Calculated properties

DFT-HSE06 gives InGaB2N4 in Amm2 a volume of 9.2 Å³/atom.
r2SCAN+D3(BJ) predicts that Hg2SSe3Te2 in Cm, No. 8 (remark: doubtful: the cell and its end members may not have kept one structure) has an energy of mixing from HgTeSe2 and HgTeS2 in the C2/m structure of 3.953 meV/atom.
DFT-HSE06 predicts that Al3As2InSb2 in R3m, No. 160 (under an applied pressure of 3 GPa) has a lattice constant a of 4.201 Å, a lattice constant c of 41.22 Å, a density of 4.658 g/cm³, a mean distance to the nearest neighbour of 2.533 Å, a shortest distance from As to its first shell of neighbours of 2.420 Å and a longest distance from As to its first shell of neighbours of 2.616 Å.
DFT (LDA) predicts that Fe5W3 in P4/mmm, No. 123 (under an applied pressure of 3 GPa) has a net moment of 0.99 μB/atom.
rVV10 predicts that HfSe6Sn2 in C2/m, No. 12 (with the lattice vectors of TiSn2Se6) (remark: without LO-TO splitting) has a top optical phonon of 221 cm-1.
DFT-r2SCAN predicts that OsSiZr in P-62m, No. 189 has an energy of formation of -0.90 eV/atom.
rev-vdW-DF2 gives Mo2S3Se in P3m1, No. 156 a lattice constant a of 3.202 Å, a lattice constant c of 12.53 Å, a density of 5.478 g/cm³ and a mean distance to the nearest neighbour of 2.433 Å.
DFT-PBEsol predicts that YSb in P63/mmc has a lowest optical phonon at the zone centre (negative if imaginary) of 124.7 cm⁻¹.